Computed values

tetragonal AcClO (P4/nmm) | PBE0 | calculated bandgap 6.54 eV